DFT results

HSE06 run on Al2Ga3N2P3 (Cm, No. 8), (010) face, thickness t = 5.3 Å finished: calculated min. direct gap = 1.670 eV
PBEsol run on AlW2NbN4 (P3m1, No. 156), (11-20) face, thickness t = 7.5 Å finished: γ_surf = 1.6 J/m²
DD-RSH-CAM run on AlK2H5 (P4/mmm, No. 123) finished: calculated maximum gap around the Fermi energy = 4.935 eV, calculated energy gap between occupied and unoccupied states = 4.935 eV
PBEsol run on Sr2Cu2HfSe5 (C2/m), (010) surface, 8.0 Å film finished: electron affinity (EA) = 3.3 eV
PBEsol run on manganese gallium nitride (Pm-3m, No. 221) finished: density of electronic states g(E) within roughly 0.4 eV on either side of the Fermi level = 0.768 states/eV per atom, spin polarisation in the vicinity of the Fermi level = -14.92 %, maximum spin magnetic moment on a single atom = 0.904 μB [experimental value: ordered moment 2.34 μB (cubic, for Mn, 4.2 K)]
r2SCAN run on wolframite-type iron(II) molybdate, (001) face, thickness t = 4.9 Å finished: calculated E_gap = 0.4 eV
r2SCAN run on ordered MgSi0.5Ge0.5P0.5As1.5 (P1, No. 1) finished: volume = 23 A^3/atom
HSE06 run on Mg2SeTe (P4/mmm) finished: calculated min. direct gap = 1.674 eV
r2SCAN run on InPS2Se2 (P1, No. 1), tin incorporated on the indium sublattice, substituted fraction x = 1/6 finished: length of lattice vector a = 5.827 Å, unit cell dimension b = 6.120 Å, c-axis length = 6.198 Å, average of the 4 shortest interatomic distances from the doping site = 2.678 Å, relative variation of the volume per atom = 0.843 %
HSE06 run on Sn3Ba2S8 (C2/m, No. 12), bromine incorporated on the sulfur sublattice (site 2 of 3), substituted fraction x = 1/16 finished: calculated maximum gap around the Fermi energy = 1.624 eV, calculated energy gap between occupied and unoccupied states = 0.000 eV
LDA run on ordered TiIn0.5Ga0.5 (P4/mmm, No. 123), (110) face, thickness t = 4.1 Å (remark: doubtful: it includes the strain energy of another functional's geometry) finished: γ_surf = 1.7 J/m²
rVV10 run on silicon monotelluride (Cmc21, No. 36), two-dimensional structure, number of layers: 1 finished: electron affinity (EA) = 4.3 eV